Sb3Te2 [R-3m], (11-20) surface, 10.5 Å film; HSE; calculated E_g: 0.00 eV